First-principles data

formula  case  method  remark  result
H2(ads) → 2 H(ads) on Mo(110) with 8.0 preadsorbed O atoms per nm²  simulation cell of 1.12 nm² in the surface plane  harmonic transition-state theory on optB88-vdW//rev-vdW-DF2  the same calculation in rev-vdW-DF2 missed its lab check on clean surfaces' barriers; getting through the layer probably has a higher barrier  base-10 logarithm of the forward reaction rate constant in s⁻¹ at 200 °C 10.5; base-10 logarithm of the forward reaction rate constant in s⁻¹ at 300 °C 10.5; base-10 logarithm of the forward reaction rate constant in s⁻¹ at 400 °C 10.5; log10 of the backward rate constant in site⁻¹ s⁻¹ at 300 °C and unit coverages 6.7; base-10 logarithm of the reaction probability per incident gas molecule at 300 °C, if not blocked by the layer -1.5
bond scission of adsorbed C2H5 that gives CH3* and CH2* on the Si-terminated (10-12) surface of NbSi2  -  harmonic transition-state theory on rev-vdW-DF2  this method missed its lab check on barriers; the surface itself rearranges  base-10 logarithm of the forward reaction rate constant in s⁻¹ at 200 °C -6.2; base-10 logarithm of the forward reaction rate constant in s⁻¹ at 300 °C -2.8; base-10 logarithm of the forward reaction rate constant in s⁻¹ at 400 °C -0.4; log10 of the backward rate constant in site⁻¹ s⁻¹ at 300 °C and unit coverages -4.7
dissociation step *SiCl2(CH3)2 → *SiCl2CH3 + *CH3 on the (0001) facet of Ru  -  harmonic transition-state theory on r2SCAN+rVV10//rev-vdW-DF2  the same calculation in rev-vdW-DF2 missed its lab check on barriers; the path may rise further; only an estimate, as no saddle converged; further bonds break past the saddle  base-10 logarithm of the forward reaction rate constant in s⁻¹ at 200 °C 9.9; base-10 logarithm of the forward reaction rate constant in s⁻¹ at 300 °C 10.2; base-10 logarithm of the forward reaction rate constant in s⁻¹ at 400 °C 10.5; log10 of the backward rate constant in site⁻¹ s⁻¹ at 300 °C and unit coverages -3.1; common logarithm of the reaction probability per molecule striking the surface from the gas at 300 °C 0.0
surface reaction CH3NC_ads → CH2NC_ads + H_ads on single-crystal W(110)  -  harmonic transition-state theory on RPBE//rev-vdW-DF2  -  base-10 logarithm of the forward reaction rate constant in s⁻¹ at 200 °C 3.2; base-10 logarithm of the forward reaction rate constant in s⁻¹ at 300 °C 4.8; base-10 logarithm of the forward reaction rate constant in s⁻¹ at 400 °C 5.9; log10 of the backward rate constant in site⁻¹ s⁻¹ at 300 °C and unit coverages 5.7
the reaction CH3CH2CH2C* → CH3CH2CHC* + H* on Al-terminated Al3Ti(110)  -  harmonic transition-state theory on r2SCAN+rVV10//rev-vdW-DF2  the same calculation in rev-vdW-DF2 missed its lab check on barriers  base-10 logarithm of the forward reaction rate constant in s⁻¹ at 200 °C 8.2; base-10 logarithm of the forward reaction rate constant in s⁻¹ at 300 °C 9.0; base-10 logarithm of the forward reaction rate constant in s⁻¹ at 400 °C 9.6; log10 of the backward rate constant in site⁻¹ s⁻¹ at 300 °C and unit coverages 10.5
reaction of adsorbed Al(N(CH3)2)3 with adsorbed RhCl(CO)2 to give adsorbed Al(N(CH3)2)3Cl and Rh(CO)2 on the Al/Rh-terminated (110) surface of RhAl  -  harmonic transition-state theory on rev-vdW-DF2  this method missed its lab check on barriers  log10 k_fwd (s⁻¹ per site, unit coverages) at 200 °C 1.2; log10 k_fwd (s⁻¹ per site, unit coverages) at 300 °C 3.2; log10 k_fwd (s⁻¹ per site, unit coverages) at 400 °C 4.7; log10 of the backward rate constant in site⁻¹ s⁻¹ at 300 °C and unit coverages 0.5
scission of surface-bound CH2OH into surface-bound CH2 and OH on the Al/Ni termination of NiAl(110)  -  harmonic transition-state theory on optB88-vdW//rev-vdW-DF2  the same calculation in rev-vdW-DF2 missed its lab check on barriers  base-10 logarithm of the forward reaction rate constant in s⁻¹ at 200 °C 9.1; base-10 logarithm of the forward reaction rate constant in s⁻¹ at 300 °C 9.9; base-10 logarithm of the forward reaction rate constant in s⁻¹ at 400 °C 10.4; log10 of the backward rate constant in site⁻¹ s⁻¹ at 300 °C and unit coverages 3.3
surface reaction Mo(NH3)Br2(ads) → Mo(NH3)Br(ads) + Br(ads) on the Mo/N-terminated (001) plane of β-Mo2N  -  harmonic transition-state theory on optB88-vdW//rev-vdW-DF2  the same calculation in rev-vdW-DF2 missed its lab check on barriers  base-10 logarithm of the forward reaction rate constant in s⁻¹ at 200 °C 6.7; base-10 logarithm of the forward reaction rate constant in s⁻¹ at 300 °C 7.8; base-10 logarithm of the forward reaction rate constant in s⁻¹ at 400 °C 8.6; log10 of the backward rate constant in site⁻¹ s⁻¹ at 300 °C and unit coverages 8.0
elementary step CCHCHCCHC* + * → CHCCHCHC* + C* on Ir(111)  -  harmonic transition-state theory on RPBE//rev-vdW-DF2  -  base-10 logarithm of the forward reaction rate constant in s⁻¹ at 200 °C -0.5; base-10 logarithm of the forward reaction rate constant in s⁻¹ at 300 °C 1.9; base-10 logarithm of the forward reaction rate constant in s⁻¹ at 400 °C 3.6; log10 of the backward rate constant in site⁻¹ s⁻¹ at 300 °C and unit coverages 3.3
dissociation of adsorbed Al(CH3CH(CH2)CH3)F2 into adsorbed AlF2 and adsorbed CH3CH(CH2)CH3 on Al/Co-terminated CoAl(110)  -  harmonic transition-state theory on optB88-vdW//rev-vdW-DF2  the same calculation in rev-vdW-DF2 missed its lab check on barriers; an earlier saddle may be higher; no saddle was found on the path  base-10 logarithm of the forward reaction rate constant in s⁻¹ at 200 °C 10.3; base-10 logarithm of the forward reaction rate constant in s⁻¹ at 300 °C 10.9; base-10 logarithm of the forward reaction rate constant in s⁻¹ at 400 °C 11.3; log10 of the backward rate constant in site⁻¹ s⁻¹ at 300 °C and unit coverages 9.9; common logarithm of the reaction probability per molecule striking the surface from the gas at 300 °C 0.0
surface reaction CH2C(C)NCHC_ads → CHC(C)NCHC_ads + H_ads on single-crystal Ni(111)  -  harmonic transition-state theory on r2SCAN+rVV10//rev-vdW-DF2  the same calculation in rev-vdW-DF2 missed its lab check on barriers  base-10 logarithm of the forward reaction rate constant in s⁻¹ at 200 °C 6.7; base-10 logarithm of the forward reaction rate constant in s⁻¹ at 300 °C 7.9; base-10 logarithm of the forward reaction rate constant in s⁻¹ at 400 °C 8.7; log10 of the backward rate constant in site⁻¹ s⁻¹ at 300 °C and unit coverages 8.6
CH2OH* → CH2* + OH* on Al-terminated γ-TiAl(110)  -  harmonic transition-state theory on optB88-vdW//rev-vdW-DF2  the same calculation in rev-vdW-DF2 missed its lab check on barriers  base-10 logarithm of the forward reaction rate constant in s⁻¹ at 200 °C 8.5; base-10 logarithm of the forward reaction rate constant in s⁻¹ at 300 °C 9.2; base-10 logarithm of the forward reaction rate constant in s⁻¹ at 400 °C 9.8; log10 of the backward rate constant in site⁻¹ s⁻¹ at 300 °C and unit coverages -7.5
TiBr2* → TiBr* + Br* on C49 TiSi2(021) (Si-terminated, a < c < b setting)  -  harmonic transition-state theory on optB88-vdW//rev-vdW-DF2  the same calculation in rev-vdW-DF2 missed its lab check on barriers  base-10 logarithm of the forward reaction rate constant in s⁻¹ at 200 °C 9.8; base-10 logarithm of the forward reaction rate constant in s⁻¹ at 300 °C 10.2; base-10 logarithm of the forward reaction rate constant in s⁻¹ at 400 °C 10.5; log10 of the backward rate constant in site⁻¹ s⁻¹ at 300 °C and unit coverages 7.7
the reaction CH3N(CH)CH2* → CH3NCH* + CH2* on Cu(111)  -  harmonic transition-state theory on RPBE//rev-vdW-DF2  -  base-10 logarithm of the forward reaction rate constant in s⁻¹ at 200 °C -2.1; base-10 logarithm of the forward reaction rate constant in s⁻¹ at 300 °C 0.6; base-10 logarithm of the forward reaction rate constant in s⁻¹ at 400 °C 2.5; log10 of the backward rate constant in site⁻¹ s⁻¹ at 300 °C and unit coverages 4.1
reaction Rh(C2H4)(Cp)* → Rh(Cp)* + C2H4* on Si-terminated MnP-type RhSi(011) (axes b < a < c)  -  harmonic transition-state theory on r2SCAN+rVV10//rev-vdW-DF2  the same calculation in rev-vdW-DF2 missed its lab check on barriers  base-10 logarithm of the forward reaction rate constant in s⁻¹ at 200 °C 8.0; base-10 logarithm of the forward reaction rate constant in s⁻¹ at 300 °C 9.1; base-10 logarithm of the forward reaction rate constant in s⁻¹ at 400 °C 9.9; log10 of the backward rate constant in site⁻¹ s⁻¹ at 300 °C and unit coverages 2.9
Al(CH3)F(ads) → Al(CH3)(ads) + F(ads) on Al-terminated RuAl(100)  -  harmonic transition-state theory on RPBE//rev-vdW-DF2  -  base-10 logarithm of the forward reaction rate constant in s⁻¹ at 200 °C 3.2; base-10 logarithm of the forward reaction rate constant in s⁻¹ at 300 °C 4.8; base-10 logarithm of the forward reaction rate constant in s⁻¹ at 400 °C 6.0; log10 of the backward rate constant in site⁻¹ s⁻¹ at 300 °C and unit coverages 9.6